Relaxed structures from a DFT study of the aqueous cleavage of the Si-Si bond of SiH2(SiH3)-SiH3 (a cluster model of silicon) by HF2⁻; 4 further explicit waters

They can include metastable forms and fragments. Learned potentials proposed many of the starting structures.

The reactants' complex (2 F, 17 H, 4 O and 3 Si atoms, charge -1, singlet), relaxed in B3LYP-D4 in a continuum of water:
26
pbc="F F F"
Si 0.025 -1.813 -2.328
Si 1.781 -0.557 -1.406
Si 3.105 -1.927 -0.036
F -0.306 1.56 2.684
F 0.38 2.919 0.968
O -2.365 0.034 -0.144
O -1.046 2.247 -1.238
O -0.61 -0.951 1.797
O -3.021 1.582 2.158
H 0.595 -2.81 -3.274
H -0.707 -2.549 -1.266
H -0.934 -0.958 -3.073
H 1.256 0.57 -0.595
H 2.61 0.008 -2.507
H 3.577 -3.122 -0.786
H 4.291 -1.199 0.489
H 2.292 -2.393 1.121
H 0.067 2.278 1.786
H -1.689 -0.403 0.42
H -1.886 0.776 -0.578
H -1.702 2.948 -1.367
H -0.516 2.538 -0.46
H 0.24 -1.401 1.684
H -0.394 -0.06 2.163
H -2.958 1.052 1.334
H -2.087 1.631 2.452

The products' complex (2 F, 17 H, 4 O and 3 Si atoms, charge -1, singlet), relaxed in B3LYP-D4 in a continuum of water:
26
pbc="F F F"
Si -2.289 -1.075 1.101
Si -2.956 1.118 0.57
Si 1.778 -2.087 0.733
F -4.575 0.958 1.191
F -1.191 1.316 -0.124
O 3.208 1.182 -0.089
O 2.264 0.356 -2.598
O 0.922 1.712 1.466
O -0.463 0.118 -2.394
H -3.326 -1.873 1.817
H -1.933 -1.832 -0.133
H -1.071 -1.071 1.96
H -2.625 2.239 1.485
H -3.429 1.442 -0.8
H 1.021 -1.36 -0.308
H 1.862 -1.272 1.967
H 1.087 -3.365 1.041
H 2.868 0.901 -0.967
H 3.147 -2.384 0.242
H 2.403 1.362 0.446
H 2.425 1.023 -3.282
H 1.278 0.278 -2.545
H 0.876 1.016 2.139
H 0.133 1.558 0.896
H -0.668 -0.819 -2.256
H -0.746 0.559 -1.558

An intermediate (2 F, 17 H, 4 O and 3 Si atoms, charge -1, singlet), relaxed in B3LYP-D4 in a continuum of water:
26
pbc="F F F"
Si -0.192 -2.686 0.582
Si 0.54 -1.306 -1.167
Si -1.679 -1.34 -2.223
F 0.079 0.186 2.662
F 2.279 -1.172 -0.36
O 2.176 0.507 1.611
O -1.884 1.066 1.024
O 1.97 2.907 0.436
O -0.568 2.861 -0.57
H 0.726 -2.864 1.742
H -0.441 -4.048 0.022
H -1.502 -2.22 1.12
H 0.496 0.18 -1.08
H 1.219 -1.941 -2.332
H -2.293 -2.678 -2.526
H -2.735 -0.655 -1.394
H -1.749 -0.614 -3.538
H 1.037 0.321 2.182
H 2.262 -0.144 0.858
H 2.139 1.411 1.186
H -2.203 0.331 0.477
H -1.197 0.675 1.611
H 2.024 3.648 1.059
H 1.044 2.933 0.078
H -1.06 2.199 -0.02
H -0.49 2.443 -1.441

An intermediate (2 F, 17 H, 4 O and 3 Si atoms, charge -1, singlet), relaxed in B3LYP-D4 in a continuum of water:
26
pbc="F F F"
Si 3.176 -0.352 1.862
Si 0.944 -0.053 1.203
Si 1.337 -2.345 -1.356
F 0.281 0.996 2.326
F -1.142 1.235 -2.861
O -2.825 -0.724 0.297
O -1.572 -0.945 -2.065
O -2.303 1.769 1.28
O -1.414 3.103 -0.945
H 4.096 0.062 0.771
H 3.492 0.464 3.069
H 3.424 -1.779 2.189
H 0.076 -1.241 1.338
H 0.738 0.68 -0.062
H 1.896 -1.427 -0.241
H 2.64 -2.379 -2.15
H 1.562 -3.64 -0.581
H -1.331 0.225 -2.487
H -2.418 -1.344 0.922
H -2.643 0.175 0.677
H -0.694 -1.428 -1.904
H -2.02 -0.878 -1.173
H -1.514 1.65 1.836
H -1.974 2.272 0.492
H -1.28 2.432 -1.656
H -0.532 3.471 -0.781
